Calculated properties

Crystal & Symmetry & Method & Electron effective mass m* [m_e] \\
\hline
PbGe4SiN8 & I-4 & r2SCAN & 0.20 \\